Calculated properties

HSE06 (relaxed in HSE06) gives amorphous indium gallium zinc oxide (In:Ga:Zn = 1:1:2 in atomic ratio) with interstitial hydrogen (162-atom model no. 4, EF = E_CBM, chemical potential from ½H2) (remark: a learned potential made the glass; the activation energy is too high, to judge by measurements) a lowest formation energy plus long-range migration barrier (charge +1) of 0.19 eV.

ωB97X-D3(BJ) gives the transition state of the gas-phase ligand exchange TiCpCl3 + AlCl3 → TiCl4 + AlCpCl2 (on the singlet potential energy surface) a Ti-C distance (breaking bond) of 2.31 Å, a Ti-C Mayer bond order (breaking bond) of 1.28, a Al-Cl distance (breaking bond) of 2.14 Å, a Al-Cl Mayer bond order (breaking bond) of 0.94, a Ti-Cl distance (forming bond) of 2.74 Å and a Ti-Cl Mayer bond order (forming bond) of 0.39.

ωB97M-V//ωB97X-D3(BJ) gives the gas-phase dissociation Mg(iPr)2 → Mg(iPr) + iPr (remark: not checked against measurements) a bond dissociation energy at 0 K of 2.10 eV.

transition-state theory with Eckart tunneling on ωB97M-V//ωB97X-D3(BJ) gives the gas-phase ligand exchange TaH3Cp2 + AlCl3 → TaH3CpCl + AlCpCl2 (remark: not checked against measurements; the pair may be trapped as a complex) a log10 of the reaction probability per collision (100 °C, high-pressure limit) of -18.0, a log10 of the reaction probability per collision (200 °C, high-pressure limit) of -15.4, a log10 of the reaction probability per collision (300 °C, high-pressure limit) of -13.7 and a log10 of the reaction probability per collision (400 °C, high-pressure limit) of -12.5.

PBEsol ΔSCF on r²SCAN+rVV10 geometries gives a Cl atom (in Cl3Ti; bonded to Ti) of the adsorbed product of the step O-H* + TiCl4 → O-TiCl3* + HCl on hydroxylated hexagonal La2O3(0001) (10.0 OH/nm²) (surface coverage 0.83 nm⁻²) (remark: not checked against measurements; one of several forms of this termination; the surface is metastable, as it has a lower form; the product may have lower forms; a little less sure, as it converged slowly) a core-level Cl 2p3/2 binding-energy shift (relative to Cl bonded to Ti in gaseous TiCl4) of -4.40 eV.

CCSD(T)//ωB97X-D3(BJ) predicts that the gas-phase dissociative ionization e⁻ + SbCl3(NHMe2) → SbCl2(NHMe2)⁺ + Cl + 2 e⁻ (remark: not checked against measurements) has a thermochemical threshold energy at 0 K of 9.54 eV.

harmonic transition-state theory on r²SCAN+rVV10//rev-vdW-DF2 gives the reaction CH3OH* → CH2OH* + H* on Ru(0001) precovered with 11.8 O per nm² (1.02 nm² cell) (remark: the same calculation in rev-vdW-DF2 missed its lab check on clean surfaces' barriers; the barrier may be too high, as the path starts above the reactants' lowest state) a log10 of the forward rate constant in s⁻¹ (200 °C) of 0.0, a log10 of the forward rate constant in s⁻¹ (300 °C) of 2.3, a log10 of the forward rate constant in s⁻¹ (400 °C) of 3.9, a log10 of the backward rate constant in s⁻¹ (300 °C, per site at unit coverages) of 8.0 and a log10 of the reaction probability per collision from the gas (300 °C, if the layer doesn't block it) of -6.4.

r²SCAN-D4/SMD//B3LYP-D4 predicts that the aqueous cleavage of the Si-Si bond of Si(OH)F-Si on an edge of a ten-atom silicon cage capped with H, as on a (100) face (a cluster model of silicon), by water (helped by H3PO4) (associative pathway, 3 additional explicit waters, etchant concentration 1 mol/L) (remark: this method missed its lab check) has a Gibbs energy barrier at 25 °C (largest rise from the reactants or any minimum reached first) of 80.5 kJ/mol and a log10 of the Eyring rate per bond in s⁻¹ (25 °C, 1 mol/L of etchant) of -1.3.

r²SCAN+rVV10//rev-vdW-DF2 predicts that the reaction NiCl2* + H* → NiCl* + HCl* on Ni/Si-terminated NiSi(010) (axes b < a < c) (remark: the same calculation in rev-vdW-DF2 missed its lab check; the surface itself rearranges) has an activation barrier from the separately adsorbed reactants of 1.41 eV.

RPBE ΔSCF on r²SCAN+rVV10 geometries gives a C atom (bonded to 3 H and C) of intact adsorbed Pt(MeCp)Me3 on bare Mo(110) (coverage 0.89 per nm²) (remark: its lab check passed, but had no case like this; partly dissociated, with a bond stretched by over 18%) a core-level C 1s binding energy (from the Fermi level, calibrated to one measured line) of 285.00 eV.

DFT (PBEsol) predicts that hexagonal vanadium disilicide [P6222, No. 180] (C40 crystal, stretched in the [0001] direction, cell otherwise free to relax) (remark: not checked against measurements) has an engineering tensile strain at the peak stress of 20 %.

hybrid DFT (HSE06) gives oxygen vacancy (V_O) close to the interface between amorphous Y2O3 and amorphous SiO2 (interface 1, depth 2.7 Å into a-Y2O3, 4 yttrium neighbors) (remark: one site in one model; the defect moves or rebonds away from this site; a lower structure may be missing; this method missed its lab check) a transition level above valence band of amorphous Y2O3 (+2/0) of 3.97 eV, a transition level below conduction band of amorphous Y2O3 (+2/0) of 1.18 eV, a transition level above valence band of amorphous SiO2 (+2/0) of 5.49 eV and a transition level below conduction band of amorphous SiO2 (+2/0) of 1.98 eV.

ωB97M-V/SMD//B3LYP-D4 gives the first transition state in the aqueous oxidation of the Si-Si bond of SiHF2-SiH3 (a cluster model of silicon) by H2O2 with NH3 (3 further explicit waters, etchant at 1 mol/L, its parts already together, multistep oxidation; at this point: Si-O forms and H transfer) a Si-Si Wiberg bond order (bond to the leaving group) of 0.95, an intrinsic atomic orbital charge on the central Si of 1.31 e, an intrinsic atomic orbital charge on the leaving Si of 0.35 e and a Si-O Wiberg bond order (forming bond) of 0.10.

ωB97M-V/C-PCM//B3LYP-D4 with no outer waters gives the aqueous equilibrium [Ru(OH)4(H2O)2] + H3PO4 ⇌ [Ru(H2PO4)(OH)3(H2O)2] + H2O (ligand, in any protonation state: phosphate) (remark: not checked against measurements, and ωB97M-V/SMD's mean absolute error on binding constants is 9.3 log units) a log10 of the equilibrium constant at 25 °C of 10.1.

r²SCAN ΔSCF gives an O atom (neighbours Zn at 1.92 Å (which has 4 O), Ga at 1.95 Å (4 O), In at 2.19 Å (5 O), In at 2.46 Å (6 O); 2.85 Å from the defect) at an O vacancy (charge 0; the missing O was bonded to 1 In and 2 Ga; nearest metals Ga at 1.6 Å, In at 1.7 Å, Ga at 2.2 Å, Zn at 2.9 Å and In at 3.1 Å) in amorphous In-Ga-Zn oxide (In:Ga:Zn = 2:3:1) (remark: not checked against measurements; a learned potential made the glass) a core-level O 1s binding-energy shift (relative to its element's mean in the defect-free film) of 0.48 eV.

r²SCAN-D4//ωB97X-D3(BJ) gives the gas-phase reaction Ru(EtCp)(dmpd) + Si(NH2)4 → Ru(dmpd)(NH2) + Si(NH2)3(cyclo[C(CH2CH3)CHCHCHCH]) (second reactant: a molecular model of an amino group; surface modeled: silicon nitride; dmpd: 2,4-dimethylpentadienyl) (remark: not checked against measurements; another of the model's groups binds in the highest saddle, which may lie too low; a lower saddle may exist) a transition-state enthalpy at 298 K (relative to the separated reactants, singlet path, step 1 of 2) of 171.7 kJ/mol.